Computed values

- NbMoS3Se in P3m1, under 3 GPa pressure: r²SCAN near-Fermi-level density of states (DOS, window half-width ≈ 0.2 eV) 0.430 states/eV per atom
- NiCu3 in Pmmm, (001) biaxial strain, ε_∥ = -3.6%, ε_⊥ = 0: PBE near-Fermi-level density of states (DOS, window half-width ≈ 0.2 eV) 0.475 states/eV per atom, mean Fermi speed 5.292 10⁵ m/s, mean biaxial stress (tension positive) -15.63 GPa